tetragonal Mn2Sb [P4/nmm], spin-paired calculation | r2SCAN (remark: doubtful: it includes the strain energy of another functional's geometry) | energy relative to the ferromagnetic start 662.5 meV per Mn atom
orthorhombic MnPBr [Pca21], ↑↓↑↓ spin stacking of (001) planes | r2SCAN (remark: doubtful: it includes the strain energy of another functional's geometry) | energy relative to the ferromagnetic start -45.06 meV per Mn atom
monoclinic NaMnF4 [P21/c], spin-paired calculation | PBE | energy relative to the ferromagnetic start 2043 meV per Mn atom
FeB-type MnB [Pnma], spins alternating (010) planes | PBEsol (remark: doubtful: it includes the strain energy of another functional's geometry) | energy relative to the ferromagnetic start 153.7 meV per Mn atom
wolframite-type MnWO4, ↑↓↑↓ spin stacking of (001) planes | r2SCAN (remark: doubtful: it includes the strain energy of another functional's geometry) | energy relative to the ferromagnetic start -2.36 meV per Mn atom
NiAs-type MnSb, ↑↓↑↓ spin stacking of (10-10) planes | PBEsol (remark: doubtful: it includes the strain energy of another functional's geometry) | energy relative to the ferromagnetic start 43.54 meV per Mn atom
trigonal HgMn3Te4 [P-3m1], ↑↓↑↓ spin stacking of (10-10) planes | rSCAN (remark: doubtful: it includes the strain energy of another functional's geometry) | energy relative to the ferromagnetic start -23.68 meV per Mn atom
Mn2GaSi [Pmn21], no spin | AM05 (remark: doubtful: it includes the strain energy of another functional's geometry) | energy relative to the ferromagnetic start 24.13 meV per Mn atom
tetragonal BaYMn2O5 [P4/mmm], ↑↓↑↓ spin stacking of (001) planes | LDA (remark: doubtful: it includes the strain energy of another functional's geometry) | energy relative to the ferromagnetic start -147.1 meV per Mn atom
tetragonal Na2Mn2PAs [P4mm], spin-paired calculation | AM05 (remark: doubtful: it includes the strain energy of another functional's geometry) | energy relative to the ferromagnetic start 138.3 meV per Mn atom
rhombohedral CdMnSeTe [R3m], spin-paired calculation | r2SCAN | energy relative to the ferromagnetic start 3200 meV per Mn atom
LaMnZn2 [P4/mmm], no spin | PW91 (remark: doubtful: it includes the strain energy of another functional's geometry) | energy relative to the ferromagnetic start 953.9 meV per Mn atom
antiperovskite Mn3GaC, spin-paired calculation | MS2 (remark: doubtful: it includes the strain energy of another functional's geometry) | energy relative to the ferromagnetic start 253.5 meV per Mn atom
tetragonal MnGa2S4 [I-4], spin-paired calculation | PBEsol | energy relative to the ferromagnetic start 1561 meV per Mn atom
tetragonal YMn2Ge2C [P4/mmm], spin-paired calculation | r2SCAN (remark: doubtful: it includes the strain energy of another functional's geometry) | energy relative to the ferromagnetic start 306.2 meV per Mn atom
Mn3PtZn4 [Cmmm], no spin | PBEsol (remark: doubtful) | energy relative to the ferromagnetic start 361.9 meV per Mn atom
hexagonal TaMnB4 [P63mc], spin-paired calculation | PBE (remark: doubtful: it includes the strain energy of another functional's geometry) | energy relative to the ferromagnetic start 92.78 meV per Mn atom
orthorhombic MgPtMnO4 [Imma], spin-paired calculation | PBEsol | energy relative to the ferromagnetic start 585.4 meV per Mn atom
tetragonal CsMn2P2 [I4/mmm], spin-paired calculation | r2SCAN (remark: doubtful: it includes the strain energy of another functional's geometry) | energy relative to the ferromagnetic start 592.2 meV per Mn atom
hexagonal SrMnO3 [P63/mmc], ↑↓↑↓ spin stacking of (0001) planes | PBE+U (remark: doubtful: it includes the strain energy of another functional's geometry) | energy relative to the ferromagnetic start -77.39 meV per Mn atom
Na2MnCl4 [Pbam], no spin | RPBE | energy relative to the ferromagnetic start 3199 meV per Mn atom
MnB4 [Immm], no spin | r2SCAN (remark: doubtful: it includes the strain energy of another functional's geometry) | energy relative to the ferromagnetic start 124.3 meV per Mn atom
MnSe [F-43m], spins alternating (111) planes | AM05 (remark: doubtful: it includes the strain energy of another functional's geometry) | energy relative to the ferromagnetic start -258.7 meV per Mn atom
LaMnSi [P4/nmm], spins alternating (100) planes | r2SCAN (remark: doubtful: it includes the strain energy of another functional's geometry) | energy relative to the ferromagnetic start -247.8 meV per Mn atom